Ra2CaBr6 (space group P-62m) / HSE06 hybrid DFT / calculated E_g: 4.5 eV
orthorhombic BOF (space group #31) / r2SCAN meta-GGA / formation energy: -2.7 eV atom⁻¹ [experiment: B3O3F3 (phase not stated): formation enthalpy = -2454 kJ/mol (298.15 K, solution calorimetry)]